Simulation summary

Within HSE06, gallium at the copper position in tetragonal CaCuO2 (P4/mmm, #123) (sublattice concentration 1/8) (remark: doubtful: it includes the strain energy of another functional's geometry) is found to have a substitution energy of -2.1 eV.